pristine TiN(100), reaction SiMe3(NHSiMe3) → hmds* + H* (by N-H scission, with the H going to the surface's N; SiMe3(NHSiMe3) = hexamethyldisilazane), 1.16 nm² cell by r2SCAN+rVV10 -> QTAIM charge of the reacting Ti atom at the transition state 1.89 e, QTAIM charge of the reacting H atom at the transition state 0.45 e
a-TiO₂ slab with 4.1 surface OH per nm², reaction C3H9OSi* + H2 → C3H10OSi + H* at a full inhibitor layer of (dimethylamino)trimethylsilane (bound by SiMe3(NMe2) + H* → SiC3H9* + C2H7N; 3.4 per nm²), 1.46 nm² cell by r2SCAN+rVV10 (remark: one patch of a glass that a learned potential made) -> QTAIM charge of the reacting Ti atom at the transition state 2.26 e, QTAIM charge of the reacting O atom at the transition state -1.45 e